DFT results

Calculations on an Ir dopant on a Si site in α-quartz SiO2 (P3_221) (spin-polarized, total moment 1 μB at charge state +2 and 0 μB at charge state +1) with r2SCAN meta-GGA (remark: one charge would lose its carrier to a band; such energies were too low in their lab check) yield an E_em^vert (e⁻ capture, initial q = +2) of 5.89 eV and a vertical excitation energy from the VBM to the defect level, initial charge state +2 of 0.72 eV. With HISS, we obtain for a W dopant on a Ga site in monoclinic Ga2O3 (Ga site, CN = 6 (O), d_avg = 2.00 Å, M = 2 μB (q = +1), 3 μB (q = 0)) (remark: the host also self-traps holes; such values missed their lab check) a vertical emission energy for radiative hole capture at charge state 0 of 3.54 eV. With HISS, we obtain for a S dopant on an O site in monoclinic HfO2 (O site, CN = 3 (Hf), d_avg = 2.08 Å, M = 1 μB (q = +3), 0 μB (q = +2)) (remark: it has rearranged away from the named sites; one charge is never the lowest (negative U); such values missed their lab check) an E_em^vert (e⁻ capture, initial q = +3) of 3.55 eV. With r2SCAN meta-GGA, we obtain for a Fe dopant on a Si site in beta-Si3N4 (spin-polarized, total moment 4 μB at charge state 0 and 5 μB at charge state -1) (remark: the spin is unsure; may be a broken-symmetry spin state; such energies were too low in their lab check) an E_em^vert (e⁻ capture, initial q = 0) of 3.78 eV and a vertical excitation energy from the VBM to the defect level, initial charge state 0 of 1.21 eV. With r2SCAN meta-GGA, we obtain for substitutional Sn paired with substitutional S in diamond cubic Si (spin-polarized, total moment 0 μB at charge state +2 and 1 μB at charge state +1) (remark: such energies were too low in their lab check) an E_em^vert (e⁻ capture, initial q = +2) of 0.45 eV, an E_opt (vertical), electron photoionization to the conduction band from charge +1 of 0.51 eV, a vertical emission energy for radiative hole capture at charge state +1 of 0.26 eV and a vertical excitation energy from the VBM to the defect level, initial charge state +2 of 0.32 eV. With r2SCAN meta-GGA, we obtain for a Cd dopant on an Al site in corundum (Al2O3) (spin-polarized, total moment 1 μB at charge state 0 and 0 μB at charge state -1) (remark: such energies were too low in their lab check) an E_em^vert (e⁻ capture, initial q = 0) of 5.40 eV, an E_opt (vertical), electron photoionization to the conduction band from charge -1 of 6.90 eV, a vertical emission energy for radiative hole capture at charge state -1 of 0.25 eV and a vertical excitation energy from the VBM to the defect level, initial charge state 0 of 1.75 eV. Calculations on a silicon divacancy in 4H-SiC (P6_3mc) (on hexagonal and quasi-cubic Si lattice sites, respectively, total spin moment 6 μB in the -2 charge state and 5 μB in the -3 charge state, a metastable rather than ground state in the -2 and -3 charge states) with HISS (remark: the same atoms are lower as another defect; the pair isn't bound at some charges; such values missed their lab check) yield an E_em^vert (e⁻ capture, initial q = -2) of 0.26 eV, an E_opt (vertical), electron photoionization to the conduction band from charge -3 of 1.07 eV, a vertical emission energy for radiative hole capture at charge state -3 of 2.61 eV and a vertical excitation energy from the VBM to the defect level, initial charge state -2 of 3.42 eV. Calculations on Y on Hf's site in HfZrO4 (Pc) (net spin 1 μB at charge 0 and 0 μB at charge -1) with HSE06 hybrid DFT (remark: the same atoms are lower as another defect; such energies were too low in their lab check) yield an E_em^vert (e⁻ capture, initial q = 0) of 3.64 eV. With HSE06 hybrid DFT, we obtain for a Re dopant on a Zr site in m-ZrO2 (spin-polarized, total moment 1 μB at charge state -4 and 0 μB at charge state -5) (remark: one charge is never the lowest (negative U); the host also self-traps holes; such energies were too low in their lab check) a vertical emission energy for radiative hole capture at charge state -5 of 4.06 eV. With r2SCAN meta-GGA, we obtain for a vacant N site in wurtzite AlN (spin-polarized, total moment 0 μB at charge state +1 and 1 μB at charge state 0) (remark: such energies were too low in their lab check) an E_em^vert (e⁻ capture, initial q = +1) of 0.38 eV, an E_opt (vertical), electron photoionization to the conduction band from charge 0 of 2.23 eV, a vertical emission energy for radiative hole capture at charge state 0 of 2.67 eV and a vertical excitation energy from the VBM to the defect level, initial charge state +1 of 4.53 eV. Calculations on a Ge dopant on a N site in wurtzite GaN (P6_3mc) (spin-polarized, total moment 2 μB at charge state +3 and 3 μB at charge state +2) with r2SCAN meta-GGA (remark: one charge is never the lowest (negative U); the same atoms are lower as another defect; the spin is unsure; a lower electronic state was found; one charge would lose its carrier to a band; such energies were too low in their lab check) yield an E_em^vert (e⁻ capture, initial q = +3) of 0.50 eV and a vertical excitation energy from the VBM to the defect level, initial charge state +3 of 1.86 eV.